DFT results

[r2SCAN] PbHg₂Zn₃Se₆ (Pmm2): lowest photon energy hν with α ≥ 10 μm⁻¹ = 1.976 eV, reflectance (589 nm) = 31.24 %, refractive index at 589 nm = 3.385, extinction coefficient k at 589 nm = 0.680, refractive index at 193 nm = 1.855, extinction coefficient k at 193 nm = 1.747
[M06-SX] In₂Al₆Sb₅As₃ (P3m1): lowest photon energy hν with α ≥ 10 μm⁻¹ = 2.767 eV, reflectance (589 nm) = 31.45 %, refractive index at 589 nm = 3.549, extinction coefficient k at 589 nm = 0.126, refractive index at 193 nm = 1.153, extinction coefficient k at 193 nm = 2.542
[rev-vdW-DF2] ZrSe₃ (P2₁/m), under biaxial strain of +3% in the (001) plane: lowest photon energy hν with α ≥ 10 μm⁻¹ = 1.474 eV, reflectance (589 nm) = 35.64 %, refractive index at 589 nm = 3.749, extinction coefficient k at 589 nm = 0.865, refractive index at 193 nm = 1.077, extinction coefficient k at 193 nm = 1.853
[HSEsol] GeSnO₃ (Pm3̄m): lowest photon energy hν with α ≥ 10 μm⁻¹ = 3.948 eV, reflectance (589 nm) = 19.46 %, refractive index at 589 nm = 2.579, extinction coefficient k at 589 nm = 0.000, refractive index at 193 nm = 1.327, extinction coefficient k at 193 nm = 2.402
[PBEsol] LiTiPtGa (F4̄3m): lowest photon energy hν with α ≥ 10 μm⁻¹ = 1.592 eV, reflectance (589 nm) = 67.26 %, refractive index at 589 nm = 4.353, extinction coefficient k at 589 nm = 4.953, refractive index at 193 nm = 1.032, extinction coefficient k at 193 nm = 2.505
[RS-DDH] SrSnO3 (Imma), +2% biaxial strain in the (100) plane: lowest photon energy hν with α ≥ 10 μm⁻¹ = 4.560 eV, reflectance (589 nm) = 9.800 %, refractive index at 589 nm = 1.911, extinction coefficient k at 589 nm = 0.000, refractive index at 193 nm = 2.064, extinction coefficient k at 193 nm = 0.291
[HSE06] Th₄N₂As₂SO (C222): lowest photon energy hν with α ≥ 10 μm⁻¹ = 1.877 eV, reflectance (589 nm) = 33.15 %, refractive index at 589 nm = 3.619, extinction coefficient k at 589 nm = 0.566, refractive index at 193 nm = 1.766, extinction coefficient k at 193 nm = 1.896
[r2SCAN] SnTiCl₆ (Fm3̄m): lowest photon energy hν with α ≥ 10 μm⁻¹ = 2.550 eV, reflectance (589 nm) = 20.49 %, refractive index at 589 nm = 2.652, extinction coefficient k at 589 nm = 0.068, refractive index at 193 nm = 1.108, extinction coefficient k at 193 nm = 0.827
[PBEsol] Tl2RbAsF6 (Fm-3m): lowest photon energy hν with α ≥ 10 μm⁻¹ = 4.999 eV, reflectance (589 nm) = 9.993 %, refractive index at 589 nm = 1.924, extinction coefficient k at 589 nm = 0.000, refractive index at 193 nm = 1.800, extinction coefficient k at 193 nm = 1.123
[PBEsol] VCoNiSi3 (R3m): lowest photon energy hν with α ≥ 10 μm⁻¹ = 1.113 eV, reflectance (589 nm) = 52.35 %, refractive index at 589 nm = 4.689, extinction coefficient k at 589 nm = 2.645, refractive index at 193 nm = 1.691, extinction coefficient k at 193 nm = 2.702
[HSE06] ScSiO (R3̄m), using the YSiO cell parameters: lowest photon energy hν with α ≥ 10 μm⁻¹ = 1.729 eV, reflectance (589 nm) = 36.54 %, refractive index at 589 nm = 3.777, extinction coefficient k at 589 nm = 0.993, refractive index at 193 nm = 1.668, extinction coefficient k at 193 nm = 1.782
[HSE06] Mg₂SnSiAs₄ (I4̄), ε_biax = +2% in the (100) plane, all other strains zero: lowest photon energy hν with α ≥ 10 μm⁻¹ = 2.480 eV, reflectance (589 nm) = 30.14 %, refractive index at 589 nm = 3.425, extinction coefficient k at 589 nm = 0.169, refractive index at 193 nm = 1.732, extinction coefficient k at 193 nm = 2.357
[r2SCAN50] chalcopyrite AgGaSe₂, shear strain of +2.25% between the [001] and [110] directions: lowest photon energy hν with α ≥ 10 μm⁻¹ = 4.484 eV, reflectance (589 nm) = 16.07 %, refractive index at 589 nm = 2.338, extinction coefficient k at 589 nm = 0.000, refractive index at 193 nm = 2.842, extinction coefficient k at 193 nm = 1.100; vs measured: unstrained AgGaSe2 (chalcopyrite, I-42d): refractive index 2.57
[HSE06] Ga₄AlP₂As₃ (Imm2): lowest photon energy hν with α ≥ 10 μm⁻¹ = 2.920 eV, reflectance (589 nm) = 29.32 %, refractive index at 589 nm = 3.362, refractive index at 193 nm = 1.895, extinction coefficient k at 193 nm = 2.870
[LDA] MgC₂ (P4₂/mnm), under biaxial strain of -0.8% in the (001) plane: lowest photon energy hν with α ≥ 10 μm⁻¹ = 4.532 eV, reflectance (589 nm) = 16.18 %, refractive index at 589 nm = 2.346, extinction coefficient k at 589 nm = 0.000, refractive index at 193 nm = 1.724, extinction coefficient k at 193 nm = 2.156
[GAM] Cu2ZnSnS4 (Pmn21): lowest photon energy hν with α ≥ 10 μm⁻¹ = 1.876 eV, reflectance (589 nm) = 24.81 %, refractive index at 589 nm = 2.799, extinction coefficient k at 589 nm = 0.676, refractive index at 193 nm = 2.324, extinction coefficient k at 193 nm = 1.720; vs measured: Cu2ZnSnS4 (I-4): refractive index 2.812 (at 619.9 nm, 300 K, spectroscopic ellipsometry)
[HSE06] Y₂Ga₄ScAlN₈ (Amm2): lowest photon energy hν with α ≥ 10 μm⁻¹ = 4.241 eV, reflectance (589 nm) = 16.62 %, refractive index at 589 nm = 2.377, extinction coefficient k at 589 nm = 0.000, refractive index at 193 nm = 2.708, extinction coefficient k at 193 nm = 1.541
[TASK] LuTiNO2 (Imma): lowest photon energy hν with α ≥ 10 μm⁻¹ = 2.188 eV, reflectance (589 nm) = 27.38 %, refractive index at 589 nm = 3.152, extinction coefficient k at 589 nm = 0.349, refractive index at 193 nm = 2.305, extinction coefficient k at 193 nm = 1.043
[r2SCAN] YLuC3N6 (R3), on the lattice of LuScC3N6: lowest photon energy hν with α ≥ 10 μm⁻¹ = 4.232 eV, reflectance (589 nm) = 12.78 %, refractive index at 589 nm = 2.113, extinction coefficient k at 589 nm = 0.000, refractive index at 193 nm = 1.789, extinction coefficient k at 193 nm = 1.357
[HSE06] GeTiO3 (P4mm): lowest photon energy hν with α ≥ 10 μm⁻¹ = 4.266 eV, reflectance (589 nm) = 14.88 %, refractive index at 589 nm = 2.256, extinction coefficient k at 589 nm = 0.000, refractive index at 193 nm = 2.873, extinction coefficient k at 193 nm = 0.961
[HSE06] Ca₂OsBiO₆ (R3̄), under biaxial strain of -3% in the (0001) plane: lowest photon energy hν with α ≥ 10 μm⁻¹ = 2.485 eV, reflectance (589 nm) = 21.51 %, refractive index at 589 nm = 2.711, extinction coefficient k at 589 nm = 0.209, refractive index at 193 nm = 2.103, extinction coefficient k at 193 nm = 0.813
[r2SCAN] Ca₂Si₃O₈ (C2/m), under biaxial strain of -1% in the (001) plane: lowest photon energy hν with α ≥ 10 μm⁻¹ = 6.875 eV, reflectance (589 nm) = 7.695 %, refractive index at 589 nm = 1.768, extinction coefficient k at 589 nm = 0.000, refractive index at 193 nm = 2.049, extinction coefficient k at 193 nm = 0.086
[HSE06] InLuGe₂O₇ (C2/m), using the InScGe₂O₇ cell parameters (remark: doubtful: a control may not isolate what it is meant to, or may not be quite as described): lowest photon energy hν with α ≥ 10 μm⁻¹ = 5.971 eV
[r2SCAN] orthorhombic BaCu₂Se₂, under biaxial strain of -1.5% in the (001) plane: lowest photon energy hν with α ≥ 10 μm⁻¹ = 2.049 eV, reflectance (589 nm) = 31.66 %, refractive index at 589 nm = 3.488, extinction coefficient k at 589 nm = 0.524, refractive index at 193 nm = 2.365, extinction coefficient k at 193 nm = 1.773